{"formula": "Ti monomer on bare InP(110)", "xc": "transition-state theory on r2SCAN+rVV10", "remark": "this method missed its lab check on barriers; the adatom is metastable, as it's lower once it enters or rearranges the surface; it lies within the top layers, so is no ordinary adatom; assumes that the spin changes freely along the path", "jump rate per path in the next-easiest direction after the easiest at 25 °C [s⁻¹]": 2.1e-18, "jump rate per path in the next-easiest direction after the easiest at 100 °C [s⁻¹]": 3.2e-12, "jump rate per path in the next-easiest direction after the easiest at 250 °C [s⁻¹]": 3.7e-05, "jump rate per path in the next-easiest direction after the easiest at 400 °C [s⁻¹]": 0.31}